First-principles data

formula; case; functional; nearest Ru neighbour distance from the Ge solute [Å]; nearest Al neighbour distance from the Ge solute [Å]; Ge solute charge from Bader analysis [e]; V_Voronoi of the Ge solute [Å^3]
Σ3 (111)[1-10] symmetric tilt CSL boundary in CsCl-type RuAl with Ru substituted by Ge; most stable site, one solute atom per 0.62 nm²; DFT-r2SCAN; 2.38; 2.56; -0.75; 13.9